Calculated properties

According to RPBE//rev-vdW-DF2, c-[C(CH(CH3)2)CHCC(CH3)(O)CHCH] adsorbed on Ru(10-15) (remark: the same calculation in rev-vdW-DF2 missed its lab check) has a formation energy E_f with respect to gaseous CH4, H2O and H2 of 11.28 eV.
According to r2SCAN meta-GGA, the recoil ejection of Cl from the surface of α-quartz SiO2(0001) with 9.7 geminal silanols per nm², then modified (OH replaced by Cl: 0.7 per nm²) (kick along the outward normal to the Cl atom, which has 1 Cl-Si bond to the surface and is outermost, 1.44 nm² cell at 0 K) has a Cl–Si bond length to the surface before the recoil of 2.05 Å, a net atomic charge from Bader analysis of the Cl atom about to be kicked of -0.74 e and a mean partial charge from Bader analysis on the silicon attached to it before momentum transfer of 3.16 e.